Relaxed structures from a DFT study of interstitial H near the interface of SiO2 on Si0.5Ge0.5(001) strained to Si

They can include metastable forms and reference structures, such as a clean host or a free molecule. Learned potentials proposed many of the starting structures, and made any amorphous part.

A periodic cell (Ge88H13O138Si178, net moment 1 μB), relaxed in HSE06:
417
Lattice="10.8886 10.8886 0 -10.8886 10.8886 0 0.5626 0.159 30.5215" pbc="T T T"
O -8.025 8.155 0.152
O 2.863 8.155 0.152
O -2.517 2.666 0.274
O -2.515 13.555 0.273
Si 1.698 7.076 0.599
Si -6.95 9.312 0.639
Si 3.938 9.312 0.639
Si -6.487 15.041 0.632
Si 4.404 15.041 0.633
Si 1.699 17.964 0.599
Si -9.565 12.101 0.709
Si 1.325 12.101 0.709
Si -3.379 7.337 0.781
Si -1.744 9.102 0.752
Si -3.602 12.421 0.773
Si 7.286 12.42 0.773
Si -3.38 18.225 0.781
Si -1.744 19.99 0.753
Si -1.444 3.777 0.855
Si -1.442 14.665 0.854
Si 2.816 5.4 1.883
Si 2.817 16.289 1.883
Si -2.575 5.486 2.021
Ge -5.264 8.217 1.95
Ge 0.135 8.221 1.971
Ge 5.624 8.217 1.95
Si -8.078 10.861 2.019
Si 2.81 10.86 2.019
Ge -5.178 13.671 2.047
Ge 5.711 13.67 2.048
Si -2.574 16.374 2.019
Ge 0.135 19.109 1.971
Si -2.599 10.816 2.127
Si 8.29 10.815 2.127
Ge 0.12 2.622 2.171
Ge 0.12 13.51 2.171
Ge -6.678 6.766 3.323
Ge 4.21 6.766 3.322
Si 1.544 4.073 3.39
Ge -1.173 6.787 3.443
Si -9.398 9.537 3.436
Si 1.49 9.537 3.436
Ge -6.676 12.271 3.368
Ge 4.213 12.271 3.369
Si 1.545 14.962 3.389
Ge -1.173 17.675 3.442
Si -3.877 4.144 3.473
Si -4.004 9.546 3.483
Si 6.884 9.545 3.483
Si -3.876 15.033 3.472
Ge -1.258 12.154 3.564
Ge 9.631 12.154 3.564
Ge 0.183 5.385 4.849
Si -8.014 8.17 4.758
Si -2.584 8.188 4.803
Si 2.875 8.169 4.758
Si -8.004 13.648 4.801
Si 2.885 13.648 4.801
Ge -5.326 16.317 4.836
Ge 0.184 16.273 4.848
Ge 5.562 16.317 4.836
Si -2.584 19.077 4.803
Si -2.571 2.759 4.859
Ge 0.151 10.802 4.93
Ge -5.351 10.892 4.868
Ge 5.538 10.892 4.869
Si -2.571 13.647 4.859
Ge 0.151 21.69 4.93
Ge -3.911 6.814 6.231
Ge 1.573 6.799 6.223
Si -6.73 9.512 6.217
Si 4.158 9.512 6.217
Ge -9.338 12.259 6.232
Ge 1.551 12.259 6.233
Si -6.694 14.973 6.237
Si 4.195 14.973 6.237
Ge -3.911 17.702 6.23
Ge 1.573 17.688 6.222
Si -1.222 4.065 6.252
Si -1.276 9.485 6.273
Ge -3.923 12.271 6.252
Ge 6.966 12.271 6.252
Si -1.222 14.953 6.251
Si -1.276 20.374 6.273
Si -2.577 5.401 7.624
Ge -5.315 8.209 7.632
Ge 0.146 8.161 7.636
Ge 5.574 8.209 7.632
Si -8.039 10.847 7.636
Si 2.849 10.847 7.636
Si -2.577 16.29 7.624
Ge 0.146 19.049 7.636
Ge 0.155 2.737 7.663
Si 2.878 5.416 7.655
Si -2.593 10.86 7.653
Si 8.296 10.86 7.653
Ge 0.155 13.626 7.663
Ge -5.305 13.657 7.652
Ge 5.584 13.657 7.652
Si 2.878 16.304 7.655
Ge -1.237 6.766 9.037
Si -3.938 9.54 9.05
Si 1.513 9.517 9.038
Si 6.951 9.54 9.05
Ge -6.704 12.248 9.019
Ge 4.185 12.248 9.019
Ge -1.237 17.655 9.036
Si 1.513 20.405 9.038
Si 1.549 4.071 9.051
Ge 4.206 6.811 9.068
Ge -1.255 12.239 9.072
Ge 9.634 12.239 9.072
Si -3.899 14.974 9.05
Si 1.549 14.96 9.05
Si 6.989 14.974 9.051
Ge 4.206 17.7 9.068
Si -2.592 8.166 10.399
Si 8.297 8.166 10.399
Ge -5.328 10.891 10.447
Ge 5.561 10.892 10.447
Si -8.003 13.63 10.45
Si 2.885 13.63 10.45
Ge 0.155 5.382 10.453
Si 2.848 8.207 10.459
Ge 0.144 10.837 10.468
Si -2.589 13.643 10.478
Si 8.3 13.643 10.478
Ge -5.273 16.304 10.465
Ge 0.155 16.271 10.452
Ge 5.616 16.304 10.465
Si 2.848 19.096 10.459
Ge 0.145 21.725 10.467
Si -1.289 9.483 11.809
Si 9.6 9.482 11.809
Si -6.723 9.577 11.848
Si 4.165 9.578 11.848
Si -1.227 4.071 11.875
Si 4.225 4.073 11.855
Ge -3.879 6.807 11.872
Ge 1.543 6.774 11.857
Ge -9.323 12.234 11.851
Ge 1.565 12.234 11.851
Ge -3.973 12.288 11.885
Ge 6.916 12.287 11.885
Si -1.227 14.959 11.875
Si 4.226 14.961 11.855
Ge -3.879 17.696 11.871
Ge 1.543 17.662 11.857
Ge 0.177 2.722 13.248
Ge 0.067 8.12 13.212
Ge -5.314 8.242 13.19
Ge 5.575 8.242 13.189
Si -2.658 10.8 13.175
Si 8.232 10.799 13.175
Ge 0.177 13.611 13.249
Ge 0.067 19.008 13.211
Si -2.541 5.413 13.288
Si 2.922 5.404 13.258
Si -8.019 10.885 13.325
Si 2.87 10.886 13.325
Si -2.541 16.301 13.288
Si 2.922 16.293 13.258
Ge -5.337 13.684 13.374
Ge 5.552 13.684 13.374
Ge -1.276 12.137 14.502
Ge 9.614 12.135 14.501
Si 1.594 4.06 14.637
Ge 4.265 6.853 14.625
Si 1.464 9.447 14.554
Si 1.595 14.949 14.637
Ge 4.265 17.741 14.626
Si 1.464 20.334 14.553
Si -3.977 9.534 14.655
Si 6.912 9.533 14.655
Si -3.87 15.034 14.733
Si 7.02 15.034 14.733
Ge -1.249 6.781 14.761
Ge -6.722 12.284 14.828
Ge 4.166 12.284 14.828
Ge -1.249 17.669 14.761
Si 0.054 10.723 15.862
Si 0.054 21.61 15.862
Si 2.803 8.171 15.971
Si -2.515 13.545 15.953
Si 8.376 13.545 15.951
Si 2.803 19.058 15.972
Ge 0.251 5.378 16.069
Ge -5.066 5.715 16.116
Ge 5.822 5.716 16.115
Si -2.638 8.236 16.076
Si 8.249 8.233 16.077
Ge 0.252 16.266 16.067
Si 3.01 2.993 16.22
Ge -5.265 10.879 16.169
Ge 5.624 10.878 16.167
Si 3.011 13.882 16.22
O 1.083 0.877 16.588
O 1.082 11.769 16.588
Si -0.807 3.609 17.223
Si -0.809 14.499 17.224
Si 4.233 4.602 17.348
Si 1.831 6.574 17.381
Si -6.902 9.601 17.361
Si 3.987 9.602 17.36
Si 9.433 9.749 17.353
Si -1.456 9.751 17.353
Si -3.57 12.055 17.408
Si 7.32 12.053 17.404
Si 4.234 15.49 17.35
Si 1.831 17.46 17.382
Si 0.8 2.005 17.717
O 2.291 2.658 17.709
Si 0.8 12.896 17.716
O 2.29 13.549 17.708
Ge -3.945 7.182 17.781
Ge 6.943 7.179 17.783
O 3.072 5.636 17.897
O -2.469 10.936 17.896
O 8.421 10.934 17.894
O 3.072 16.524 17.898
H -7.813 10.562 18.04
H 3.076 10.564 18.038
H -1.241 4.016 18.571
O -5.866 14.859 18.622
H -1.244 14.909 18.57
O 5.024 14.859 18.625
O 1.106 7.201 18.694
O -0.893 8.949 18.668
O -4.074 12.905 18.705
O 6.817 12.905 18.7
O 1.102 18.084 18.695
O -0.895 19.835 18.668
Si -5.548 8.556 18.9
Si 5.34 8.555 18.899
O 0.324 1.231 19.052
O 0.324 12.123 19.052
O -3.333 4.478 19.412
Si -0.247 7.669 19.429
Si -4.562 14.292 19.377
Si 6.333 14.293 19.372
O -3.339 15.364 19.423
Si -0.249 18.555 19.432
O -1.286 6.415 19.47
O -1.29 17.303 19.478
Si -2.864 6.024 19.655
O -4.949 9.849 19.735
O 5.94 9.848 19.736
Si -2.869 16.911 19.662
O -6.122 7.535 20.055
O 4.761 7.536 20.054
Si 0.044 1.252 20.638
Si 0.05 12.142 20.639
O 0.171 8.154 20.912
O -5.039 13.991 20.873
O 5.871 13.992 20.872
O 0.174 19.043 20.912
O -1.536 12.089 21.014
O 9.346 12.08 21.009
O 0.679 2.618 21.181
O -3.128 6.316 21.243
Si -5.235 10.413 21.23
Si 5.652 10.412 21.23
O -10.175 10.79 21.246
O 0.715 10.788 21.242
O 0.695 13.504 21.183
O -3.135 17.207 21.248
O -6.232 11.678 21.288
O 4.664 11.683 21.286
O -7.623 13.861 21.519
O 3.284 13.873 21.499
Si -6.302 7.679 21.661
Si 4.577 7.681 21.66
Si -6.167 13.232 21.735
Si 4.736 13.238 21.73
O -3.833 10.904 21.834
O 7.055 10.893 21.841
O 1.607 4.975 21.918
Si 0.057 9.448 21.871
O 1.616 15.861 21.922
Si 0.059 20.336 21.873
O 3.057 7.275 22.014
O 3.066 18.163 22.017
Si 1.794 3.356 22.075
O -5.935 9.208 22.064
O 4.941 9.212 22.061
O -1.523 9.72 22.117
O 9.367 9.715 22.121
Si -2.28 11.148 22.115
Si 8.608 11.142 22.116
Si 1.815 14.242 22.069
O -5.333 6.694 22.487
O 5.546 6.699 22.488
Si -3.843 6.115 22.687
Si -3.855 17.004 22.69
Si 2.342 6.083 22.837
Si 2.35 16.971 22.839
O -3.91 15.448 23.148
O -3.889 4.56 23.15
O 0.788 9.167 23.271
O -5.668 13.412 23.264
O 5.229 13.422 23.261
O 0.791 20.053 23.273
O 1.534 2.83 23.575
O 3.482 5.259 23.632
O -2.141 11.834 23.561
O 8.75 11.833 23.56
O 1.58 13.699 23.567
H -0.983 15.143 23.593
O 3.491 16.147 23.634
O 1.346 6.705 23.936
O -3.131 6.96 23.87
O 1.354 17.593 23.939
O -3.146 17.845 23.878
Si -4.682 14.384 24.104
Si 6.218 14.389 24.102
H 1.972 3.247 24.321
H 2.01 14.122 24.314
Si 0.683 8.081 24.456
Si 0.681 18.964 24.455
O -0.844 7.772 24.794
O -0.848 18.649 24.78
O -3.672 13.448 24.941
O 7.223 13.448 24.941
Si -2.786 12.097 25.007
Si 8.105 12.096 25.006
Si 3.927 5.115 25.165
Si -2.28 7.227 25.218
O -5.554 15.227 25.174
O 5.347 15.234 25.172
Si 3.936 16.004 25.167
Si -2.283 18.114 25.218
O -3.689 10.81 25.443
O 7.2 10.811 25.441
O 2.745 4.216 25.822
O 4.068 6.564 25.845
O 1.403 8.648 25.765
O 2.756 15.099 25.822
O 4.07 17.453 25.846
O 1.389 19.531 25.771
O -2.132 5.826 26.032
O -1.556 12.34 26.024
O 9.335 12.336 26.024
O -2.137 16.717 26.038
O -2.93 8.369 26.173
O 7.966 8.374 26.173
O -5.441 8.831 26.223
O 5.451 8.828 26.219
Si -3.999 9.558 26.431
Si 6.891 9.559 26.43
H -8.044 10.615 26.388
H 2.852 10.621 26.396
O 0.785 2.67 26.675
O 0.786 13.561 26.671
Si -6.329 7.662 26.929
Si 4.562 7.661 26.926
Si -8.729 9.442 26.941
Si 2.166 9.445 26.941
Si -0.712 2.231 27.149
Si 2.055 3.558 27.124
Si -0.711 13.122 27.147
Si 2.057 14.447 27.122
O -1.497 3.615 27.491
Si -1.885 5.194 27.5
O -1.495 14.506 27.493
Si -1.885 16.084 27.505
O -7.628 8.399 27.555
O 3.266 8.401 27.556
O -7.727 13.515 27.835
O 3.159 13.514 27.839
O -3.971 10.176 27.934
O 6.917 10.176 27.933
O -5.555 15.05 27.931
O 5.33 15.051 27.931
O -5.46 6.843 28.033
O 5.432 6.841 28.03
O 1.642 4.754 28.113
O 1.098 9.941 28.055
O 1.641 15.646 28.106
O 1.097 20.832 28.057
O -0.669 6.033 28.198
O -0.669 16.923 28.201
O -3.254 5.369 28.335
O -5.48 12.355 28.284
O 5.408 12.356 28.284
O -3.252 16.255 28.343
O -0.523 12.064 28.367
O 10.363 12.063 28.37
Si -6.288 13.729 28.531
Si 4.599 13.729 28.531
Si -4.836 16.348 28.606
Si 6.052 16.348 28.605
Si -4.712 11.124 29.014
Si 6.176 11.124 29.014
Si 0.604 5.528 29.07
Si 0.142 10.755 29.073
Si 11.028 10.755 29.075
Si 0.606 16.416 29.069
O -0.965 9.741 29.696
O 9.922 9.74 29.697
O 1.435 6.709 29.794
O -5.775 10.221 29.84
O 5.113 10.221 29.839
O 1.437 17.596 29.794
H -3.109 7.251 29.875
H -3.11 18.141 29.875
O -3.62 11.796 29.988
O 7.267 11.796 29.988
O 0.02 4.483 30.14
O -6.468 14.053 30.107
O 4.422 14.054 30.108
O 0.024 15.369 30.138
H 2.49 2.251 30.234
O 5.781 5.389 30.208
H 2.492 13.142 30.237
O 5.785 16.276 30.208
O -9.929 11.211 30.385
O 0.963 11.212 30.382

A periodic cell (Ge88H13O138Si178, charge -1), relaxed in HSE06:
417
Lattice="10.8886 10.8886 0 -10.8886 10.8886 0 0.5626 0.159 30.5215" pbc="T T T"
O -8.034 8.169 0.161
O 2.891 8.16 0.153
O -2.506 2.668 0.295
O -2.51 13.554 0.257
Si 1.723 7.085 0.599
Si -6.945 9.316 0.633
Si 3.961 9.321 0.632
Si 1.323 12.114 0.642
Si -6.431 15.061 0.578
Si 1.674 17.991 0.606
Si -1.713 9.118 0.733
Si -9.544 12.116 0.711
Si 4.449 15.026 0.652
Si -3.36 7.358 0.788
Si -3.585 12.412 0.753
Si 7.311 12.411 0.805
Si -1.439 14.67 0.828
Si -3.36 18.231 0.785
Si -1.729 20 0.781
Si -1.441 3.792 0.861
Si 2.864 5.41 1.857
Ge -5.258 8.223 1.947
Si 2.817 16.285 1.851
Si -2.571 5.499 2.027
Ge 0.153 8.229 1.966
Ge 5.645 8.231 1.951
Si -8.068 10.866 2.023
Si 2.804 10.875 1.984
Ge -5.164 13.672 2.021
Si -2.562 16.374 2.016
Ge 0.147 19.129 2.011
Si -2.58 10.819 2.118
Ge 0.126 13.507 2.137
Ge 5.735 13.664 2.083
Ge 0.14 2.644 2.166
Si 8.318 10.822 2.163
Ge -6.679 6.763 3.305
Ge 4.23 6.777 3.319
Si 1.577 4.091 3.373
Ge -1.159 6.797 3.439
Si 1.506 9.549 3.424
Ge -6.661 12.284 3.358
Ge 4.209 12.266 3.362
Si 1.547 14.96 3.365
Ge -1.171 17.676 3.45
Si -3.859 4.153 3.491
Si -9.384 9.556 3.457
Si -3.992 9.554 3.473
Si 6.897 9.551 3.496
Si -3.872 15.034 3.461
Ge -1.245 12.164 3.55
Ge 9.662 12.176 3.576
Ge 0.203 5.393 4.838
Si -8.001 8.171 4.757
Si -2.576 8.195 4.798
Si 2.886 8.18 4.751
Si -7.99 13.658 4.795
Si -2.563 13.651 4.849
Si 2.885 13.653 4.79
Ge -5.316 16.321 4.831
Ge 0.193 16.269 4.84
Ge 5.561 16.326 4.832
Si -2.577 19.078 4.813
Si -2.551 2.77 4.871
Ge 0.159 10.808 4.919
Ge -5.34 10.9 4.86
Ge 5.537 10.896 4.869
Ge 0.168 21.708 4.949
Ge -3.907 6.821 6.225
Ge 1.583 6.81 6.217
Si -6.719 9.518 6.213
Si 4.163 9.515 6.221
Ge -9.321 12.276 6.243
Ge -3.915 12.277 6.246
Ge 1.554 12.264 6.227
Ge 6.971 12.277 6.248
Si -6.686 14.982 6.235
Si -1.217 14.957 6.246
Si 4.195 14.977 6.23
Ge -3.907 17.704 6.235
Ge 1.578 17.689 6.216
Si -1.202 4.078 6.254
Si -1.27 9.494 6.266
Si -1.27 20.382 6.276
Si -2.571 5.41 7.62
Ge -5.308 8.215 7.631
Ge 0.15 8.167 7.631
Ge 5.576 8.211 7.635
Si -8.028 10.852 7.637
Si -2.588 10.865 7.649
Si 2.85 10.853 7.634
Ge -5.299 13.661 7.648
Ge 5.586 13.663 7.646
Si -2.571 16.291 7.625
Ge 0.152 19.052 7.633
Ge 0.164 2.748 7.671
Si 2.882 5.423 7.653
Si 8.297 10.866 7.653
Ge 0.157 13.628 7.66
Si 2.88 16.307 7.652
Ge -1.235 6.776 9.035
Si 1.513 9.522 9.036
Ge -6.696 12.254 9.022
Ge 4.187 12.255 9.015
Si 1.549 14.964 9.048
Si 6.992 14.981 9.045
Ge -1.235 17.66 9.035
Si 1.518 20.409 9.035
Si 1.554 4.084 9.057
Ge 4.206 6.817 9.071
Si -3.933 9.546 9.05
Si 6.952 9.545 9.051
Ge -1.253 12.244 9.071
Ge 9.635 12.247 9.071
Si -3.897 14.977 9.051
Ge 4.208 17.705 9.064
Si -2.591 8.171 10.402
Si 8.297 8.17 10.399
Ge 5.558 10.897 10.446
Si 2.885 13.634 10.448
Ge 0.153 5.392 10.456
Si 2.843 8.212 10.46
Ge 0.142 10.839 10.468
Ge -5.323 10.895 10.451
Si -8.003 13.634 10.451
Si -2.591 13.644 10.479
Si 8.295 13.647 10.478
Ge -5.275 16.305 10.465
Ge 0.154 16.273 10.451
Ge 5.616 16.308 10.462
Si 2.848 19.098 10.457
Ge 0.145 21.729 10.464
Si -1.29 9.488 11.815
Si 9.6 9.488 11.808
Si -6.726 9.581 11.847
Si 4.16 9.584 11.847
Ge 1.563 12.238 11.849
Si -1.232 4.076 11.874
Si 4.222 4.077 11.857
Ge -3.882 6.811 11.871
Ge 1.537 6.784 11.865
Ge -9.327 12.239 11.851
Ge -3.97 12.289 11.892
Ge 6.91 12.293 11.887
Si -1.231 14.963 11.873
Si 4.223 14.967 11.854
Ge -3.883 17.7 11.87
Ge 1.541 17.664 11.857
Ge 0.168 2.724 13.248
Ge 0.062 8.13 13.226
Ge -5.32 8.244 13.189
Ge 5.567 8.246 13.185
Si -2.655 10.802 13.188
Si 8.227 10.803 13.174
Ge 0.171 13.612 13.245
Ge 0.064 19.011 13.211
Si -2.548 5.414 13.289
Si 2.915 5.408 13.259
Si -8.024 10.887 13.324
Si 2.863 10.89 13.327
Si -2.548 16.303 13.285
Si 2.917 16.294 13.259
Ge -5.343 13.683 13.374
Ge 5.541 13.687 13.378
Ge -1.269 12.14 14.514
Ge 9.604 12.14 14.505
Si 1.583 4.064 14.636
Ge 4.253 6.862 14.624
Si 1.457 9.462 14.569
Si 1.584 14.947 14.635
Ge 4.256 17.745 14.627
Si 1.46 20.336 14.556
Si -3.986 9.533 14.658
Si 6.905 9.535 14.65
Si -3.88 15.036 14.728
Si 7.011 15.036 14.735
Ge -1.26 6.782 14.766
Ge -6.73 12.284 14.83
Ge 4.15 12.289 14.837
Ge -1.259 17.675 14.757
Si 0.039 10.718 15.892
Si -2.527 13.547 15.948
Si 0.044 21.609 15.861
Si 2.794 8.177 15.98
Si 8.363 13.548 15.959
Si 2.798 19.064 15.98
Ge 0.242 5.38 16.072
Ge -5.086 5.709 16.116
Ge 5.81 5.72 16.105
Si -2.668 8.218 16.083
Si 8.235 8.233 16.078
Ge 0.24 16.268 16.058
Si 2.995 2.992 16.217
Ge -5.276 10.875 16.172
Ge 5.616 10.88 16.162
Si 2.975 13.874 16.236
O 1.074 0.875 16.588
O 1.035 11.732 16.699
Si -0.815 3.608 17.226
Si -0.832 14.513 17.218
Si 4.218 4.606 17.334
Si 4.21 15.483 17.346
Si 1.817 6.578 17.39
Si -6.905 9.601 17.379
Si 3.985 9.609 17.362
Si -1.483 9.729 17.354
Si 9.42 9.748 17.352
Si -3.577 12.051 17.402
Si 7.304 12.052 17.408
Si 1.815 17.461 17.376
Si 0.789 2.001 17.718
O 2.279 2.656 17.707
O 2.25 13.557 17.725
Ge -3.973 7.168 17.791
Ge 6.928 7.172 17.78
Si 0.754 12.91 17.775
O 3.06 5.637 17.893
O -2.48 10.929 17.892
O 8.409 10.935 17.89
O 3.055 16.524 17.894
H -7.822 10.567 18.042
H 3.078 10.575 18.037
H -1.243 4.013 18.575
O 5.001 14.847 18.615
O -5.869 14.858 18.595
H -1.279 14.949 18.551
O 1.087 7.194 18.705
O -0.914 8.933 18.669
O -4.076 12.905 18.695
O 6.785 12.888 18.707
O 1.077 18.077 18.684
O -0.911 19.833 18.666
Si -5.561 8.548 18.928
Si 5.326 8.549 18.9
O 0.304 1.223 19.048
O 0.248 12.226 19.145
O -3.353 4.454 19.392
Si -0.273 7.654 19.438
Si -4.577 14.287 19.366
Si 6.303 14.281 19.374
O -3.356 15.36 19.43
Si -0.265 18.555 19.433
O -1.308 6.396 19.455
O -1.312 17.308 19.488
Si -2.885 5.999 19.652
O 5.951 9.821 19.745
Si -2.891 16.91 19.665
O -4.95 9.826 19.774
O 4.711 7.534 20.035
O -6.147 7.516 20.063
Si 0.005 1.239 20.632
Si -0.025 12.145 20.733
O -5.087 13.973 20.845
O 0.121 8.128 20.928
O 5.828 14.003 20.872
O 0.178 19.047 20.902
O 9.307 12.031 20.991
O -1.601 12.082 21.146
O 0.59 2.626 21.179
O -3.148 6.275 21.235
Si 5.648 10.386 21.239
O -10.184 10.795 21.244
O 0.645 10.756 21.242
O -3.181 17.219 21.239
Si -5.281 10.398 21.264
O -6.278 11.665 21.262
O 4.682 11.671 21.27
O 3.183 2.954 21.386
O 0.631 13.462 21.361
Si 4.521 7.673 21.644
O 3.258 13.819 21.557
Si -6.34 7.65 21.674
Si -6.251 13.23 21.675
Si 4.73 13.215 21.753
O 1.561 4.977 21.874
Si -0.004 9.421 21.893
O 7.051 10.827 21.878
O -3.897 10.883 21.912
Si 0.078 20.329 21.88
Si 1.748 3.359 22.023
O 2.995 7.284 21.991
O 3.048 18.061 22.012
O -6.03 9.198 22.063
O 4.898 9.198 22.051
O -1.584 9.678 22.141
Si 8.604 11.105 22.134
O 1.57 15.77 22.079
O 9.389 9.694 22.152
Si -2.342 11.108 22.234
Si 1.814 14.157 22.207
O -5.324 6.719 22.499
O 5.485 6.68 22.459
Si -3.849 6.105 22.693
Si -3.912 16.998 22.677
Si 2.273 6.089 22.808
Si 2.362 16.905 22.919
O -3.971 15.436 23.108
O -3.928 4.561 23.174
O -5.834 13.472 23.21
O 0.746 9.164 23.288
O 5.269 13.369 23.265
O 0.855 20.037 23.252
O 1.55 2.832 23.532
O 3.417 5.277 23.605
O 8.764 11.824 23.56
O -2.194 11.706 23.713
O 1.832 13.584 23.708
O 3.53 16.108 23.684
O -3.076 6.946 23.835
O 1.251 6.69 23.893
O -3.216 17.849 23.861
Si -4.777 14.373 24.045
O 1.407 17.593 24.011
Si 6.211 14.364 24.129
H 1.042 13.433 24.238
H 1.98 3.269 24.271
Si 0.679 18.961 24.445
Si 0.666 8.079 24.48
O -0.873 18.643 24.622
O -3.821 13.373 24.826
O -0.854 7.83 24.893
O 7.263 13.453 24.943
Si 8.137 12.103 25.014
Si 3.894 5.144 25.131
Si -3.016 11.992 25.095
O -5.609 15.231 25.135
Si -2.301 7.242 25.224
O 5.327 15.144 25.223
Si 3.931 15.953 25.231
Si -2.279 18.111 25.159
O -4.026 10.719 25.33
H -0.175 12.792 25.431
O 7.236 10.825 25.469
O 1.491 8.588 25.748
O 2.698 4.283 25.814
O 4.104 6.59 25.79
O 4.149 17.425 25.844
O 1.28 19.558 25.799
O -2.141 5.836 26.031
O 9.377 12.353 26.018
O 2.753 15.203 25.996
O -2.104 16.727 25.96
O -3.046 8.352 26.133
O 8.031 8.386 26.136
O 5.513 8.826 26.215
O -5.57 8.812 26.331
Si -4.126 9.531 26.418
Si 6.952 9.551 26.434
H -8.001 10.511 26.441
O -2.117 12.133 26.378
H 2.874 10.574 26.452
O 0.802 2.688 26.705
Si -0.689 12.994 26.835
Si 4.642 7.634 26.902
Si -6.391 7.594 26.997
Si 2.221 9.366 26.968
Si 2.122 20.271 26.977
Si 2.08 3.578 27.126
Si -0.7 2.252 27.162
O 0.812 13.773 27.177
O -1.555 14.411 27.187
Si 2.162 14.524 27.333
Si -1.788 15.972 27.366
O -1.497 3.633 27.497
Si -1.859 5.222 27.5
O 3.35 8.339 27.566
O 3.14 19.148 27.593
O -7.66 13.543 27.769
O -3.984 10.147 27.916
O 3.314 13.511 27.862
O -5.427 15.013 27.894
O 5.545 6.79 27.958
O 6.999 10.128 27.956
O 5.495 15.021 27.978
O -0.495 16.756 28.021
O -5.5 6.812 28.114
O 1.168 9.748 28.124
O -0.435 11.881 28.091
O 1.086 20.841 28.086
O 1.691 4.736 28.168
O -0.606 6.042 28.153
O -5.468 12.336 28.285
O 5.548 12.335 28.282
O -3.108 16.237 28.301
O -3.19 5.458 28.38
O 10.358 12.082 28.386
O 1.992 15.742 28.41
Si -6.228 13.736 28.488
Si 4.737 13.705 28.548
Si -4.692 16.311 28.551
Si -4.777 5.469 28.656
Si 0.171 10.713 28.972
Si -4.693 11.105 28.997
Si 6.256 11.087 29.026
Si 0.63 5.537 29.072
Si 11.023 10.774 29.093
Si 0.69 16.413 29.074
O -0.936 9.735 29.688
O 9.921 9.765 29.73
O 1.453 6.715 29.805
O -5.768 10.216 29.836
O 5.158 10.205 29.832
H -3.093 7.276 29.884
O 1.297 17.704 29.86
H -3.073 18.156 29.874
O 7.327 11.736 30.04
O -3.611 11.763 29.994
O -0.003 4.514 30.138
O 4.553 14 30.136
O -6.453 14.095 30.056
O 0.012 15.406 30.133
H 2.535 2.253 30.237
H 2.545 13.189 30.238
O -5.001 16.26 30.159
O 0.967 11.261 30.286
O 5.855 16.268 30.263
O -9.927 11.239 30.397
